With ωB97M-V/SMD//B3LYP-D4, we obtain for cleavage of the Si–O bond in Si(CH3)2(OH)-OSiH3, a molecular model of low-k organosilicate glass, by aqueous H3PO4 (3 further explicit waters, etchant at 1 mol/L, direct path with no adduct) (remark: this method missed its lab check) a ΔGRC relative to isolated reactants (T = 25 °C) of 21.3 kJ mol⁻¹, a G(TS) − G(separated reactants) at 25 °C for forming Si-O, breaking Si-O and transferring 2 H of 97.7 kJ mol⁻¹ and a Gibbs free energy of the product complex relative to the separated reactants at 25 °C of 19.6 kJ mol⁻¹. With DLPNO-CCSD(T)/CBS//B3LYP-D4 plus ωB97M-V/SMD solvation, we obtain for Si–Si oxidation by HO2⁻(aq) in silicon modeled as the Si(OH)3-SiH3 cluster (3 further explicit waters, etchant at 1 mol/L, multistep oxidation) (remark: this method missed its lab check) a ΔGRC relative to isolated reactants (T = 25 °C) of -9.4 kJ mol⁻¹, a free energy of the Si–O bond-forming transition state TS1 relative to the isolated reactants at 25 °C of 18.4 kJ mol⁻¹, a Gibbs free energy of the intermediate (adduct) relative to the separated reactants at 25 °C of 0.8 kJ mol⁻¹, a G_rel of TS2 (Si–O formation + Si–Si scission + O–O scission + H transfer, 25 °C, zero at isolated reactants) of 13.3 kJ mol⁻¹ and a Gibbs free energy of the product complex relative to the separated reactants at 25 °C of -569.0 kJ mol⁻¹. Calculations on the aqueous cleavage of the Si-C bond of Si(OH)3-CH2NH2 (a cluster model of a low-k film, as made or after a plasma) by OH⁻ (3 further explicit waters, etchant at 1 mol/L, associative path) with DLPNO-CCSD(T)/CBS//B3LYP-D4 plus ωB97M-V/SMD solvation (remark: this method missed its lab check) yield a ΔGRC relative to isolated reactants (T = 25 °C) of -10.1 kJ mol⁻¹, a free energy of the Si–O bond-forming transition state TS1 relative to the isolated reactants at 25 °C of 71.6 kJ mol⁻¹, a Gibbs free energy of the intermediate (adduct) relative to the separated reactants at 25 °C of 43.7 kJ mol⁻¹, a ΔG‡(TS2) with respect to the separated reactants for Si–C scission with H transfer at 25 °C of 92.8 kJ mol⁻¹ and a Gibbs free energy of the product complex relative to the separated reactants at 25 °C of -126.0 kJ mol⁻¹. Calculations on the splitting of the Si–Cl bond in Si(SiH3)3–Cl (a cluster mimicking Si after halogen-based etching) on reaction with H3PO4 under aqueous conditions (3 further explicit waters, etchant at 1 mol/L, associative path) with ωB97M-V/SMD//B3LYP-D4 (remark: this method missed its lab check) yield a ΔGRC relative to isolated reactants (T = 25 °C) of 23.7 kJ mol⁻¹, a free energy of the Si–O bond-forming transition state TS1 relative to the isolated reactants at 25 °C of 25.4 kJ mol⁻¹, a Gibbs free energy of the intermediate (adduct) relative to the separated reactants at 25 °C of 15.7 kJ mol⁻¹ and a Gibbs free energy of the product complex relative to the separated reactants at 25 °C of 22.2 kJ mol⁻¹.